Computed values

Formula	Space group	Theory	min. optical phonon freq. at Γ (imag. as negative) [cm^-1]
CdHg5S2Te4	P3m1, no. 156	Stillinger-Weber (force field)	20.45